{"compound": "α-cristobalite SiO2(101) with 4.9 single silanols per nm²", "system": "C atom (in C16H41N4Nb; bonded to 2 H, N and C; C-N 1.46 Å, C-C 1.53 Å; one of 5 alike) of reacted Nb(NtBu)(NEt2)3 (turned into C16H41N4Nb (with H2 from the slab, on O)), coverage 0.61 per nm²", "method": "HSE06 ΔSCF on r²SCAN+rVV10 geometries", "remark": "its lab check passed, but had no case like this; other products may be lower", "C 1s BE (vs. E_vac of the adsorbate-free surface, one-point calibration to experiment) [eV]": 291.62}